Task: estimate the PBEsol+D3(BJ) result for tetragonal SnNa2BrI3 [I4mm, no. 107].
Answer: calculated band-gap energy 0.91 eV

Q: What does PBEsol give for Pd3CoPtNi5 [Pm] (on the lattice of Fe3CoPtNi5)?
A: The calculated band-gap energy is 0.00 eV.